Simulation summary

a 6-atom Fe cluster on bare TaC(100), unreacted with the surface by r2SCAN+rVV10 (remark: this method missed its lab check; a larger cell may hold a lower, longer shape) -> energy of the heaped or upright form less the flat-lying form 0.16 eV